Calculated properties

When trigonal PdCuAgCo in P3m1, No. 156 (under biaxial strain of +1.6% in the (0001) plane) is calculated with DFT (PBE), the net spin moment is 0.50 μB/atom.
When beta-NaFeO2-type zinc germanium nitride (under biaxial strain of +3% in the (001) plane) is calculated with revPBE, the calculated direct band gap is 1.694 eV. Experimentally, unstrained ZnGeN2 (orthorhombic, Pna21) has a band gap of 3.3 eV.